Calculated properties

Calculations on fluorine interstitial near the heterointerface of an amorphous SiO2 film on amorphous InGaZnO4 (a-InGaZnO4, 1.7 Å from interface 2, bonding 1 Ga + 1 Zn (charge +1) / 1 In + 1 Zn (charge -1)) with HSE06 (remark: one site in one model; the glass itself may hold the carrier; includes a wider rearrangement of the stack; involves a charge at which the stack's own anions bond to each other; the defect moves or rebonds away from this site; its depth differs with its charge; this method missed its lab check) yield a (+1/-1) charge transition level above the VBM of amorphous InGaZnO4 of 0.94 eV, a depth of the (+1/-1) defect level below the conduction band edge of amorphous InGaZnO4 of 1.69 eV, a (+1/-1) charge transition level above the VBM of amorphous SiO2 of 2.10 eV and a depth of the (+1/-1) defect level below the conduction band edge of amorphous SiO2 of 5.37 eV. With r²SCAN+rVV10, we obtain for the etch step *TiF + HCl(g) → *TiF-Cl + H (on 1 O) (HCl splitting its H-Cl bond) on fluorinated TiO2(anatase)(001), 4.7 nm⁻² terminal F (1.28 nm² supercell) (remark: the saddle covers only a later part of the step) a ZPE correction to Ea (from the adsorbed state) of -0.05 eV and a ZPE correction to the transition-state energy (vs. separated reactants) of -0.01 eV. With r2SCAN, we obtain for a pair made of Al on the Si site and a Si-on-C antisite in 4H-CSi (minimum-energy configuration at every charge state) (remark: not checked against measurements) a minimum principal component of the elastic dipole tensor for q = 0 (positive = expansive) of 13.6 eV, an intermediate eigenvalue of the elastic dipole tensor in charge state 0 (positive for lattice expansion) of 29.9 eV and a highest principal component of the elastic dipole tensor, P_max (charge state 0, positive for expansion of the host) of 29.9 eV. With r²SCAN ΔSCF on r²SCAN+rVV10 geometries, we obtain for a C atom (in C5H12CuNO; bonded to H, O and 2 C) of the adsorbed product of the step Si-H* + Cu(dmap)2 → Si-Cu(dmap)* + Hdmap (dmap = 1-dimethylamino-2-propoxo) on H–Si(100)(2×1) with one Si–H bond per dimer atom (adsorbate coverage of 0.85 per nm²) (remark: its lab check passed, but had no case like this; the product may have lower forms) a C 1s binding energy (referenced to the vacuum level of the adsorbate-free surface, calibrated to one measured line) of 290.39 eV. Calculations on the pre-reactive complex for the protonolysis reaction Ta(OH)2F3 + H2O → Ta(OH)3F2 + HF in the gas phase (spin-zero state) with ωB97M-V//ωB97X-D3(BJ) (remark: not checked against measurements) yield a ΔH(298 K) relative to separated reactants of -72.0 kJ/mol. With ωB97M-V/SMD//B3LYP-D4, we obtain for Si–N bond cleavage by aqueous OH⁻ in the silicon nitride cluster model SiF3-N(SiH3)2 (no explicit water beyond the model, etchant concentration 1 mol·L⁻¹, associative mechanism) (remark: this method missed its lab check; no saddle was found, so a constrained structure stands in for it; with so few waters the separated reactants lie too high, so the etchant seems too reactive) a G(TS1) − G(separated reactants) for Si–O formation at 25 °C of 23.6 kJ/mol. Calculations on the elementary step RuCl4* → RuCl3* + Cl* on the Al-terminated (100) surface of RuAl at a preadsorbed Al coverage of 14.9 nm⁻² (supercell area of 1.07 nm²) with harmonic transition-state theory on r²SCAN+rVV10//rev-vdW-DF2 (remark: the same calculation in rev-vdW-DF2 missed its lab check on clean surfaces' barriers; the saddle has no imaginary mode on a rigid slab; the layer is metastable; the saddle is mainly another motion than the bond's breaking; may be too fast, as any rise to the separated fragments isn't counted; may be bound too weakly, as this method favours another spin) yield a log10 γ at 300 °C, γ = reaction probability per gas-surface collision of 0.0. With optB88-vdW//rev-vdW-DF2, we obtain for scission of surface-bound Ir(CH2CH)(C2H4) into surface-bound Ir(CH2CH) and C2H4 on Ir(100) (remark: the same calculation in rev-vdW-DF2 missed its lab check; the saddle is mainly another motion than the bond's breaking) an activation energy (Ea) relative to the adsorbed reactant state of 0.81 eV. Calculations on the reaction Co* + 2 Cl* + 2 Hacac(g) → Co(acac)2(g) + 2 HCl(g) at the added Co atom (originally bonded to 4 Cl) on CoCl2(10-14) slab with one more CoCl2 unit (1.49 nm² supercell) with r²SCAN+rVV10 (remark: this method missed its lab check on which materials etch; another spin state is close in energy) yield a total reaction energy per atom removed of 0.84 eV. Calculations on the reaction SiH3Cl* → SiH3* + Cl* on Ni/Si-terminated NiSi(111) precovered with 1.9 acac per nm² (1.54 nm² cell, acac: acetylacetonate) with RPBE//rev-vdW-DF2 (remark: getting through the layer probably has a higher barrier; the reactant is unbound in this method, so this means little) yield an activation energy (Ea) relative to the adsorbed reactant state of 0.46 eV. Calculations on a Cl atom (in Cl3Ti; bonded to Ti; accepting an H bond from O; one of 3 alike) of the adsorbed product of the step O-H* + TiCl4 → O-TiCl3* + HCl on dimer-reconstructed Si0.5Ge0.5(100) bearing OH on Si and H on Ge in all dimers, in an alternating left-right pattern along the row (adsorbate coverage of 0.82 per nm²) with r²SCAN on r²SCAN+rVV10 geometries (remark: one random arrangement of the alloy; the product may have lower forms) yield a ground-state Bader charge of Cl of -0.56 e and a spread of the Cl 2p3/2 initial-state shifts across like atoms (highest minus lowest) of 0.17 eV. Calculations on a pair made of Li on the Al site and Zn on the Al site in 2H-AlN (charge -1, spin 1, about Cs symmetry, nucleus: Zn with 4 N at 1.98 to 2.04 Å, part of the defect, 3.16 Å from the atom with the most spin) with HSE06 (remark: the isotropic part lacks core polarization) yield a smallest-magnitude principal value of the ⁶⁷Zn hyperfine tensor of -9.06 MHz, a zinc-67 hyperfine interaction along the principal axis of intermediate coupling strength of -10.8 MHz and a ⁶⁷Zn HFC tensor eigenvalue of greatest magnitude of -15.2 MHz. With binary-encounter-Bethe (BEB) theory on G0W0 levels//ωB97X-D3(BJ), we obtain for gaseous ZrCl(OEt) (name: chloro(ethoxo)zirconium) (remark: not checked against measurements; a ground state's spin is unsure) a total electron-impact ionization cross section at 8 eV of 0.399 Å², a total electron-impact ionization cross section at 10 eV of 1.11 Å², a total electron-impact ionization cross section at 12 eV of 1.98 Å², a total electron-impact ionization cross section at 15 eV of 4.19 Å², a total electron-impact ionization cross section at 20 eV of 7.85 Å² and a total electron-impact ionization cross section at 30 eV of 12.6 Å². Calculations on Pt_2/TiC(100) (clean surface) (energetically best mounded or standing shape) with r²SCAN+rVV10 yield a smallest Pt-Pt separation within the cluster of 2.35 Å, a shortest bond length to surface C of 1.93 Å, a cluster charge by Bader (QTAIM) partitioning of -0.57 e, a net Hirshfeld spin moment of the cluster of 1.1 μ_B and a cluster–support adhesion energy, E_adh (gas-phase cluster fixed in the adsorbed geometry as reference, positive for binding) of 4.11 eV. Calculations on an Mo atom inserted into amorphous CaMgSi2O6 (q = +1, average of the lowest-energy sites of the cells) with r2SCAN (remark: this method missed its lab check; a learned potential made the glass) yield a d_min(Mo–X), X = any neighbouring atom of 2.01 Å. With ωB97M-V on a saddle from the learned potential OrbMol-v2, we obtain for the metathesis reaction Ta(CH3)3Cl2 + Zn(C2H5)2 → Ta(C2H5)(CH3)3Cl + Zn(C2H5)Cl in the gas phase (remark: not checked against measurements; DFT didn't confirm this saddle) an electronic energy change from the separated reactants to the transition structure on the singlet potential energy surface of 8.5 kJ/mol. Calculations on an added N atom (bonded to 2 Hf at 2.01 to 2.08 Å and 2 Zr at 2.07 to 2.40 Å; 4.0 Å into the orthorhombic Hf0.5Zr0.5O2 from the electrode's outer plane that the polarization points towards) at N on O's site (4.0 Å into the orthorhombic Hf0.5Zr0.5O2 from the electrode's outer plane that the polarization points towards) in a stack of orthorhombic Hf0.5Zr0.5O2 between TiN(111) electrodes with 5.6 more O per nm² with r2SCAN (remark: one small model of the interface; the oxide has a head-to-head domain wall) yield a ground-state Bader charge of N of -1.69 e and an electron gain Δn at the core-hole site (bands within ~1 eV of EF) of 0.00. Calculations on an In atom (neighbours O at 2.12, 2.13, 2.13 and 2.16 Å; H at 1.78 Å; nearest metal Zn at 3.03 Å; 1.78 Å from the defect) at an O vacancy holding one H (charge -1; as H on metal; the missing O was bonded to 3 In; nearest metals In at 1.9 Å, In at 2.0 Å, In at 2.7 Å, Zn at 3.0 Å and Zn at 3.1 Å) in a-InZnO (In:Zn = 2:1) with r2SCAN (remark: not checked against measurements; a learned potential made the glass; it may ionize in a larger cell; metals trap two of the electrons, and in HSE06 such forms are almost never as stable as charge +1; without the cell's charged background, about 0.2 eV higher per unit of positive charge; with the core hole its sign may differ) yield a ΔEB(In 1s, initial state) with respect to the pristine-film In average of 0.32 eV and a change in the atom's initial-state In 1s binding energy on introducing the defect of 0.17 eV. With r²SCAN+rVV10, we obtain for the reaction Si2H6(g) → SiH3* + SiH3* (dissociative adsorption; SiH3 goes to the Ga atom and SiH3 to the P atom) at the two atoms of one dimer (bare Ga and bare P) on clean GaP(001)-2×4 with mixed dimers (2.36 nm² cell) a ZPVE correction to ΔE‡ referenced to the adsorbed reactants of -0.05 eV, a ZPE correction to the TS energy (relative to separated reactants) of -0.03 eV and a ZPE contribution to the adsorption energy of the intact reactant of 0.02 eV. Calculations on a Hf atom (bonded to 5 O at 2.02 to 2.31 Å and 1 Ga at 3.13 Å; 2.0 Å from the defect's centre; 0.3 Å into the amorphous HfO2 from the interface) at an O vacancy (charge 0; 0.6 Å into the amorphous InGaZn4O7 from the interface) in a stack of amorphous HfO2 on amorphous InGaZn4O7 with HSE06 ΔSCF (remark: atoms' shifts narrowly missed their lab check; one small model of the interface; the frozen core made Hf's shifts 21% too large in test molecules) yield a ΔEB(Hf 4f) referenced to the average line position inside the a-HfO2 layer without the defect of -0.03 eV. Calculations on tetragonal (P42/nmc) HfO2 co-doped with 6.25 at.% Y and 6.25 at.% V (cation basis) (fully relaxed, single Hf28Y2V2O64 SQS) with r2SCAN (remark: the same calculation in r2SCAN+rVV10 missed its lab check; the tetragonal cell is distorted, and is tetragonal only on average) yield an energy relative to the polar orthorhombic Pca2_1 phase of -9.7 meV per formula unit. With r2SCAN, we obtain for diffusion of the pair of substitutional As and a vacancy on Si sites along the coincidence interface of tetragonal WSi2(110) with Ti-terminated TiN(111) (4:9 surface unit cells, twist angle 0.2°, in-plane strain in TiN of 1.2% and 0.4%) (remark: this method missed its lab check; an idealized interface) a ΔE_seg (reference: same defect in bulk WSi2, negative = segregation favored) of -1.05 eV. With RPBE//rev-vdW-DF2, we obtain for CH3N(CH)CHCH(a) → CH3NCH(a) + C2H2(a), CoSi2(110), Co/Si termination (remark: not checked against measurements) a ΔEr (each adsorbed species calculated separately) of -0.26 eV. Calculations on the In impurity on the (111) surface of Co (space group Fm-3m) (unreconstructed vicinal (332), close-packed B-type steps (triangular microfacet), terrace width 11.3 Å, one In per 7.3 Å of step length, In adatom at an hcp terrace site) with PBEsol (remark: not checked against measurements; on a coarse k-mesh) yield a relative energy (lowest-energy terrace adatom site set to zero) of 0.01 eV. Calculations on a pair made of F on the N site and In on the Ga site in wurtzite GaN (space group P6_3mc) (minimum-energy configuration at every charge state) with HSE06 (remark: not checked against measurements) yield a defect relaxation volume for q = 0 of 11.2 Å³, a strain derivative of the formation energy in charge state 0 under tensile biaxial strain in the (001) plane of -153 meV/%, a dE_f/dε for uniaxial stress ∥ [100] (ε > 0 in tension, q = 0, min. over orientations) of -85 meV/% and a rate of change of the formation energy with uniaxial-stress tensile strain along [100], q = 0, highest value over orientations of 8 meV/%. Calculations on one Zr atom on a free-standing trigonal-prismatic (1H) WS2 monolayer missing two adjacent S atoms from its upper face with r²SCAN+rVV10 (remark: this method missed its lab check) yield a −ΔE_ads at the most stable site, relative to the free atom of 6.44 eV, a transition-state energy relative to the isolated atom, for passage through the sheet of -1.52 eV, a formation energy at the most stable site, referenced to bulk Zr of -0.48 eV, a relative energy of the pass-through transition state (zero: Zr atom in its bulk) of 4.43 eV, a most favourable site energy, adatom on the perfect sheet taken as zero of -4.22 eV and an energy difference between the penetration transition state and an adatom on the pristine sheet, positive if the transition state is higher of 0.70 eV. Calculations on the gas-phase reaction SiCl2(CH3)(N(CH3)2) + HCl → SiCl3N(CH3)2 + CH4 with transition-state theory with Eckart tunneling on PBE0-D3(BJ)//ωB97X-D3(BJ) (remark: the same calculation in ωB97M-V missed its lab check on rates) yield a common logarithm of the high-pressure limiting rate coefficient in cm³ molecule⁻¹ s⁻¹ at 100 °C of -39.1, a common logarithm of the high-pressure limiting rate coefficient in cm³ molecule⁻¹ s⁻¹ at 200 °C of -33.8, a common logarithm of the high-pressure limiting rate coefficient in cm³ molecule⁻¹ s⁻¹ at 300 °C of -30.3 and a common logarithm of the high-pressure limiting rate coefficient in cm³ molecule⁻¹ s⁻¹ at 400 °C of -27.8. With r2SCAN, we obtain for the polar Pca2₁ phase of HfO2 with 3.12 cat.% Sc and 3.12 cat.% V (zero stress, single Hf30ScVO64 SQS, homogeneous polarization switching via Pbcm, O ions crossing the cation planes) (remark: not checked against measurements) a ferroelectric switching barrier of 173.1 meV per formula unit, a reaction energy of polarization switching, E_final − E_initial, without dopant rearrangement of -1.0 meV per formula unit and a half the switched polarization along c of 73.6 μC cm⁻². With r²SCAN-D4//ωB97X-D3(BJ), we obtain for the gas-phase dissociative electron attachment e⁻ + IrCp(CO)(NCMe) → IrCp(NCMe)⁻ + CO (NCMe: acetonitrile) (remark: not checked against measurements) an Eth (thermochemical, 0 K) of 1.37 eV. With HSE06 ΔSCF, we obtain for an O atom (bonded to 4 Hf at 2.15 to 2.27 Å; 2.5 Å from the defect's centre; 1.3 Å into the amorphous HfO2 from the SiO2/HfO2 interface nearest the channel's upper face) at an O vacancy (charge 0; 1.0 Å into the amorphous SiO2 from the SiO2/HfO2 interface nearest the channel's upper face) in a stack of HfO2/SiO2 (IL)/Si(110) (remark: atoms' shifts narrowly missed their lab check; one small model of the interface) an O 1s core-level shift (CLS) referenced to the same atom in the defect-free cell of 0.06 eV. With r²SCAN+rVV10 on rescaled rev-vdW-DF2 geometries, we obtain for Ga in place of one Ni atom 5.2 Å below the ferromagnetic Ni(100) surface (remark: the same calculation in rev-vdW-DF2 missed its lab check on pure metals) a substitution energy ΔE_sub (Ga source: GaH3 gas minus 3/2 H2, Ni sink: bulk ferromagnetic Ni) of -2.54 eV. Calculations on Ti(C6H6)2 on Si-terminated C54 TiSi2(111) with 17.6 preadsorbed Ti atoms per nm² (supercell area of 1.82 nm²) with optB88-vdW//rev-vdW-DF2 (remark: the same calculation in rev-vdW-DF2 missed its lab check on clean surfaces; it may split as it lands) yield an adsorbate binding energy (negative = attractive) of -3.27 eV and a change in adsorbate binding energy from the clean surface (positive = weakened, negative = strengthened) of -2.11 eV.